Calculations on MgCaS$_2$ [R-3m, No. 166] with r²SCAN yield a density of 2.635 g/cm³, a mean distance to the nearest neighbour of 2.688 Å, a lattice constant a of 3.854 Å, a lattice constant c of 18.89 Å and a mean distance from the Mg site to its 6 nearest neighbours of 2.649 Å.

With r²SCAN, we obtain for Rh$_3$PdPt$_2$O$_6$ [C2/m, No. 12] a density of 10.46 g/cm³, a mean distance to the nearest neighbour of 2.002 Å, a lattice constant a of 5.218 Å, a lattice constant b of 9.038 Å, a lattice constant c of 6.313 Å and a β of the conventional cell of 106.0 °.

Calculations on V$_5$Pb [Cmmm, No. 65] with r²SCAN yield a density of 8.614 g/cm³, a mean distance to the nearest neighbour of 2.548 Å, a lattice constant a of 4.405 Å, a lattice constant b of 12.52 Å, a lattice constant c of 3.230 Å and a mean distance from the Pb site to its 14 nearest neighbours of 2.908 Å.

Calculations on TiSn$_3$C$_4$ [P3m1, No. 156] with r²SCAN yield a density of 6.108 g/cm³, a mean distance to the nearest neighbour of 2.127 Å, a lattice constant a of 3.527 Å, a lattice constant c of 11.41 Å and a mean distance from the Sn site to its 4 nearest neighbours of 2.176 Å.

With HSE06, we obtain for Pb$_3$Mg$_2$S$_3$Se$_2$ [R3m, No. 160] a density of 6.385 g/cm³, a mean distance to the nearest neighbour of 2.814 Å, a lattice constant a of 4.052 Å, a lattice constant c of 50.73 Å and a mean distance from the Mg site to its 6 nearest neighbours of 2.742 Å.

Calculations on Th$_2$NPO [P3m1, No. 156] with r²SCAN yield a density of 9.011 g/cm³, a mean distance to the nearest neighbour of 2.503 Å, a lattice constant a of 4.034 Å, a lattice constant c of 6.865 Å and a mean distance from the P site to its 12 nearest neighbours of 3.240 Å.

Calculations on Pb$_2$GeSi$_7$ [R3m, No. 160] with r²SCAN yield a density of 4.759 g/cm³, a mean distance to the nearest neighbour of 2.425 Å, a lattice constant a of 4.059 Å, a lattice constant c of 50.15 Å and a mean distance from the Pb site to its 4 nearest neighbours of 2.596 Å.

Calculations on BaB2GeO6 [R-3] with r²SCAN yield a density of 4.636 g/cm³, a mean distance to the nearest neighbour of 1.560 Å, a lattice constant a of 4.852 Å, a lattice constant c of 17.27 Å and a mean distance from the Ba site to its 6 nearest neighbours of 2.709 Å.